Calculated properties

| formula | space group | system | functional | remark | result |
|---|---|---|---|---|---|
| monoclinic K1 S1 Se1 Y1 | C2/m, No. 12 | - | LDA | - | V/N 26.0 Å³/atom |
| V4CrFe3 | C2 | - | r²SCAN | - | formation energy 0.11 eV per atom |
| triclinic Cs1 K1 S1 Sb2 Se3 | P1, No. 1 | (001) plane strained biaxially by -0.75% | HSE06 | - | computed minimum direct band gap 2.354 eV |
| TiSn2O6 | P-31m | - | HSE06 | - | computed minimum direct band gap 4.256 eV |
| AgBSe2 | Cc | at 2 GPa | LDA | - | computed energy gap 0.94 eV |
| monoclinic Ba2 Cu2 S1 Se1 Te1 | Cm, No. 8 | (001) plane strained biaxially by -1% | PBEsol | - | minimum optical phonon frequency ω_min at the Γ point (imaginary modes negative) 58.37 cm-1 |
| monoclinic N1 Sb1 Te1 | P21/c, No. 14 | (001) plane strained biaxially by +3% | rVV10 | doubtful: the result may have an error that comes from the set-up or the analysis | minimum optical phonon frequency ω_min at the Γ point (imaginary modes negative) -28.50 cm-1 |
| CuAgSb | P4/nmm | - | PBEsol | - | mean density of states in a window of roughly ±0.2 eV centred on EF 0.350 states/eV per atom; G_VRH 26.60 GPa; Young's modulus (Voigt–Reuss–Hill average) 73.32 GPa; elastic modulus C11 124.0 GPa; elastic modulus C12 75.93 GPa; elastic modulus C13 90.19 GPa |